Formula; Space group; Case; Functional; Computed VBM–CBM gap [eV]; experimental value
tetragonal Sc2Pd3Ag; #99; +2% (001) biaxial strain, out-of-plane dimension fixed; HLE17; 0.0; -
triclinic C14H12O8S4; #2; uniaxially strained by +3.6% along [100]; GW (G0W0@r²SCAN); 3.0; -
monoclinic La3Al4Ge2; #12; -; hybrid DFT (HSE06); 0.0; -
tetragonal Ni2AgCuIn8; #89; -; hybrid DFT (HSE06); 0.0; -
Zr3TaPt4Pd8; I4/mmm; -; DFT (PBEsol); 0.0; -
monoclinic C3H9ClSi; #11; under an applied pressure of 0.5 GPa; r²SCAN+D3(BJ); 6.6; -
hexagonal InN; #194; -; r²SCAN50; 2.9; InN (P63mc): band gap = 0.68 eV (300 K, direct)
8H-SiC; #186; (11-20) in-plane biaxial strain of -2.4%; hybrid DFT (HSE06); 2.4; unstrained SiC (8H, P63mc): band gap = 2.86 eV (indirect, exciton gap)